[PET-MAD-S 1.6 (machine-learned potential)] ordered Hf0.2Zr0.8N in R-3m, rhombohedral: average volume per atom = 12.1 Å3/atom
[PET-OMat-S (machine-learned potential)] CdZn2O3 in Immm: average volume per atom = 11.4 Å3/atom